DFT (PBEsol) run on Ba2NiCu3Si2 (space group P3m1) (remark: without LO-TO splitting) finished: ω_max(Γ) = 340 cm⁻¹